First-principles data

formula & space group & case & method & remark & result \\
\hline
CoSi2 & Fm-3m & cubic fluorite, under negative hydrostatic pressure & GGA-PBEsol & - & hydrostatic stress σ_h (tension positive) at 12% average linear strain 28.3 GPa; hydrostatic stress σ_h (tension positive) at 14% average linear strain 28.7 GPa; hydrostatic stress σ_h (tension positive) at 16% average linear strain 28.7 GPa; hydrostatic stress σ_h (tension positive) at 18% average linear strain 28.2 GPa; hydrostatic stress σ_h (tension positive) at 20% average linear strain 27.6 GPa \\
an O vacancy in amorphous In2O3 & - & 180-atom sample no. 1 & r²SCAN + transition-state theory & a learned potential made the glass; not checked against measurements; the highest saddle's energy is only estimated; corrected for the glass's own relaxation; a lower path may be missing & log10(D [cm²/s]) (q = +2, T = 100 °C) -12.4; log10(D [cm²/s]) (q = +2, T = 200 °C) -10.2; log10(D [cm²/s]) (q = +2, T = 300 °C) -8.9; log10(D [cm²/s]) (q = +2, T = 400 °C) -7.9 \\
electron-impact fragmentation of MoOCl gas into the cation MoCl⁺ and the atomic anion O⁻ & - & - & PBE0-D3(BJ)//ωB97X-D3(BJ) & not checked against measurements & 0 K thermochemical threshold energy 12.73 eV \\
lone magnesium (Mg) atom on free-standing monolayer hexagonal BN with a single B vacancy whose 3 surrounding atoms are O-substituted & - & - & HSE06+rVV10 on r²SCAN+rVV10 geometries & the same calculation in r2SCAN+rVV10 missed its lab check & binding energy at the most stable site, relative to the free atom (positive = bound) 0.19 eV; ΔE_TS for atom permeation, referenced to the gas-phase atom 2.72 eV; most favourable site energy, adatom on the perfect sheet taken as zero -0.03 eV; energy change from an adatom on the pristine sheet to the transition state for crossing the sheet 2.88 eV \\
gas-phase dissociative ionization e⁻ + GaMeEt → GaEt + CH3⁺ + 2 e⁻ & - & - & B2GP-PLYP-D3(BJ)//ωB97X-D3(BJ) & not checked against measurements & 0 K thermochemical threshold energy 11.21 eV \\
H2O + Cl → HCl + OH reaction with all species adsorbed on Al/Rh-terminated RhAl(110) & - & - & rev-vdW-DF2 & - & d_TS(O-H), breaking bond 2.53 Å; forming H-Cl bond distance at the TS 1.31 Å; imaginary frequency of the transition state (magnitude, rigid slab) 267 cm⁻¹; Bader charge on the adsorbate in the transition state (net) -0.82 e; ZPE correction to the forward barrier -0.14 eV \\
YF3(010) & - & top Y atom (originally bonded to 8 F) carrying 1 NH3, 1.66 nm² cell & r²SCAN+rVV10 & - & Bader charge q of the yttrium atom 2.40 e; combined Bader charge of the ligands 0.08 e; outward atomic displacement of Y 0.11 Å; minimum bond length of the Y atom to the surface 2.28 Å; remaining surface coordination of the Y atom, ligands excluded 8 \\
O vacancy filled by one H in amorphous In-Ga-Zn oxide, In:Ga:Zn atomic ratio 5:1:6 & - & site average & r²SCAN & a learned potential made the glass; not checked against measurements; in r2SCAN it would probably ionise first at some sites & lowest E_b, metal-bound H → OH, single hop, charge +1 1.07 eV; E_a,min of a single metal-to-metal H hop, q = +1 1.36 eV \\
abstraction transition state of SiHCl3(g) + O(g) → SiCl3(g) + OH(g) & - & along the triplet reaction coordinate & ωB97X-D3(BJ) & - & r_Si–H (breaking bond) 1.57 Å; Mayer bond index of the breaking Si···H bond 0.70; r_O–H (forming bond) 1.38 Å; Mayer bond order (MBO) of the O–H bond being formed 0.31 \\
second transition state in the aqueous cleavage of the Ge-Ge bond of Ge(SiH3)2(OH)-GeH3 (a cluster model of SiGe) by HF2⁻ & - & 3 further explicit waters, etchant at 1 mol/L, direct path with no adduct; at this point: Ge-F forms and 2 H transfers & B3LYP-D4/C-PCM & - & Ge–Ge distance to the leaving group 5.457 Å; magnitude of the imaginary vibrational frequency 624 cm⁻¹; length of the partially formed Ge-F bond 2.388 Å; forming bond–leaving group bond angle 83 ° \\
amorphous In-Zn mixed oxide with a molar In-to-Zn ratio of 2:1 & - & O atom (bonded to 3 In and 1 Zn; 3.74 Å from the defect) at an O vacancy holding two H (charge +2; as one H on metal and a hydroxyl; the missing O was bonded to 2 In and 2 Zn; nearest metals In at 2.0 Å, Zn at 2.1 Å, In at 2.7 Å, Zn at 3.3 Å and Zn at 3.4 Å) & LAK on r²SCAN geometries & such values missed their lab check; a learned potential made the glass & electric quadrupole coupling constant C_Q of the O-17 nucleus 2.48 MHz \\
electron-induced loss of a singly charged bromine cation from gas-phase BrNO leaving neutral NO and 2 free electrons & - & - & ωB97M-V//ωB97X-D3(BJ) & not checked against measurements & 0 K thermochemical threshold energy 12.69 eV \\
AlN & - & carbon incorporated on the nitrogen sublattice (C_N), zero net charge, N↑ − N↓ = 1 & r²SCAN & - & on-site force constant of C along the softest direction 13.7 eV/Å²; C self-force constant in the principal direction of intermediate stiffness 17.7 eV/Å²; maximum principal value of the onsite force-constant tensor Φ_ii of the carbon atom 23.0 eV/Å² \\
clean (0001) facet of Ru & - & HfCl4 adsorbed on a full inhibitor layer of 3-hexyne (bound by hexyne → C6H9* + ½ H2; 3.2 per nm²), less one molecule per cell,, A = 1.57 nm² per cell & transition-state theory on r²SCAN+rVV10 & not checked against measurements; it binds more strongly between the inhibitors; rates may be too high at low temperature; with estimated vibrations & log10(k_des/s⁻¹) for molecular desorption at 150 °C 12.6 \\
the gas-phase dissociation SO → S + O & - & - & CCSD(T)//ωB97X-D3(BJ) & not checked against measurements & dissociation energy at 0 K 5.24 eV \\
α-quartz SiO2 & P3221 & Mg on Si's site next to a vacancy of O, charge +1, spin 1/2, about C1 symmetry, nucleus: O with 2 Si at 1.59 to 1.61 Å, 2.56 Å from the atom with the most spin & HSE & HSE06, which gave the structure, may spread the hole too far & spin-up minus spin-down p occupation in the atom's PAW sphere 0.029 electrons \\